First-principles data

Within PBEsol on r²SCAN geometries, bismuth on an iridium site at a coherent twin boundary (CTB) on (111) in Ir (Fm3̄m, cubic) (remark: not checked against measurements) is found to have a segregation energy (on the site nearest the fault plane, negative if bound) of -0.117 eV.
Within RPBE//r²SCAN+rVV10, the etch step (*Si)2(*SiH)SiF + HF(g) + HF(g) → (*Si)2SiF2 + *SiH2 + HF(g) (HF breaking the Si-Si dimer bond, with a second HF as the proton's relay) on Si(100)-(2×1) passivated with one H per dimer atom (two per dimer) (A = 1.18 nm² per surface cell) (remark: not checked against measurements; other bonds change too) is found to have a reaction energy (from the separated reactants to the adsorbed products, before desorption) of 0.79 eV.
gaseous Si(NHSiMe3) (name: (trimethylsilylamido)silicon) was studied in ωB97M-V without VV10//ωB97X-D3(BJ), where its dipole moment equals 2.02 D.
The band of the skeletal bend at CH2 bonded to C and N (mixed with the antisymmetric Hf-N stretch of N bonded to two C and Hf; skeletal bend at N bonded to two C and Hf; one mode per cell) at the reacting site after the step N-H* + Hf(NEtMe)4 → N-Hf(NEtMe)3* + HNEtMe on AlN(101̄0) with NH₂ and H coadsorbed one per site on all first-layer Al and N atoms respectively (A_cell = 0.9 nm²) was studied in r²SCAN+rVV10 (remark: not checked against measurements; noisy force constants; the product may have lower forms), where its infrared intensity (per cell, field normal to the surface) equals 1.7 km/mol.
Within r2SCAN meta-GGA, an O atom (bonded to 3 Al at 1.76 to 1.80 Å; bonded to the added Al; 2.0 Å into the amorphous Al2O3 from the electrode's outer plane) at Al on Ta's site (0.3 Å outside the electrode's outer plane) in a stack of amorphous Al2O3 between TaN(001) electrodes with 4.8 more O per nm² (remark: one small model of the interface; the stack has a lower, rebuilt form) is found to have a Bader charge of O (ground state) of -1.75 e and a gain of electrons on the atom with a core hole (in the bands within about 1 eV of the Fermi level) of 0.00.
η-TiNi₃ (P6₃/mmc, hexagonal) (relaxed using the r2SCAN functional) was studied in r²SCAN + Boltzmann transport with a constant mean free path (remark: this method missed its lab check; the bands' parts of the mean Hall coefficient nearly cancel, so unequal scattering could change even its sign), where its apparent carrier density from the size of the mean Hall coefficient at 295 K equals 1.42 ×10²² cm⁻³ and its Hall mobility at 295 K per nm of mean free path equals 0.907 cm²/(V s).
Within HSE06 on r²SCAN geometries, an In atom (neighbours O at 2.03, 2.05, 2.14, 2.16 and 2.62 Å; nearest metal Zn at 3.12 Å; 4.28 Å from the defect) at an O vacancy (charge +1; the missing O was bonded to 2 Ga and 1 Zn; nearest metals Ga at 1.9 Å, Zn at 2.6 Å, Ga at 2.9 Å, Zn at 3.1 Å and Zn at 3.2 Å) in a-InGaZnO (In:Ga:Zn = 1:1:2) (remark: a learned potential made the glass; this form is never the stable one in HSE06) is found to have a net s spin on the atom (in its PAW sphere) of 0.002 electrons, a net p spin on the atom (in its PAW sphere) of 0.001 electrons and a net d spin on the atom (in its PAW sphere) of 0.000 electrons.
A surface C atom (bonded to 3 H, and to O of the adsorbate; 0.2 Å below the adsorbate-free surface's top heavy atom) beside reacted O3 (turned into CH3O3 (with CH3 from the slab, on Si)) on SiO₂(101) (α-cristobalite, OSiMe3: 2.4 nm⁻², OH: 2.4 nm⁻²) (areal coverage of 0.61 per square nanometer) was studied in r²SCAN on r²SCAN+rVV10 geometries (remark: one of several forms of this termination; other products may be lower), where its Bader charge of C (ground state) equals 0.43 e and its Bader charge of C (with the core hole, counting its charge) equals -0.62 e.